Computed values

adsorbed O2 on Ru(0001) with preadsorbed C2H5 at 4.9 per nm², 1.02 nm² of surface per periodic cell; rev-vdW-DF2 (remark: an adsorbed state may be short-lived; the layer has a lower arrangement that the search missed; the search may have missed a lower arrangement of the layer); q_ads (Bader): -0.89 e; adsorption-induced work function change: 0.41 eV; wavenumber of the stiffest harmonic adsorbate mode: 912 1/cm
antiparallel bilayer of Bi2Te3 in AbCaB CbAcB stacking, stacking listed bottom to top, anions in uppercase; HSE06-D3(BJ) on r2SCAN+rVV10 geometries (remark: not checked against measurements); potential step ΔV (upper minus lower vacuum): 45.2 mV
4H-SiC substrate with its polar faces covered by nitrided SiO2, Si atom (bonded to 3 O at 1.61 to 1.63 Å and 1 Si at 2.46 Å; 1.5 Å from the defect's centre; 3.6 Å into the amorphous SiO2 from the interface at the C face (000-1) of 4H-SiC) at an O vacancy (charge 0; 2.3 Å into the amorphous SiO2 from the interface at the C face (000-1) of 4H-SiC) in a stack; HSE06 ΔSCF (remark: atoms' shifts narrowly missed their lab check; one small model of the interface; the frozen core made Si's shifts 12% too large in test molecules; includes this model's interface dipole); Si 2p binding energy shift with respect to the average in the interior of defect-free 4H-SiC: 1.70 eV
zircon-type HfO4Si, Ag_Si center, each chemical potential set to the energy per atom of the pure element; DFT-HSE06 (remark: not checked against measurements); E_form (EF at midgap): 11.20 eV; equilibrium charge state for a mid-gap Fermi level: -2 e; defect formation energy ΔHD,q (q = +1, EF = EV): 11.95 eV; defect formation energy ΔHD,q (q = -1, EF = EV): 15.39 eV; defect formation energy ΔHD,q (q = -2, EF = EV): 18.45 eV; defect formation energy ΔHD,q (q = -3, EF = EV): 22.75 eV